Calculated properties

Tl2CuMnCl6 (Cmcm) by r2SCAN+U => cell volume per atom 23.9 A^3/atom
rubidium niobium bromide (RbNbBr6) (C2/c, monoclinic) by PBE => cell volume per atom 40.3 A^3/atom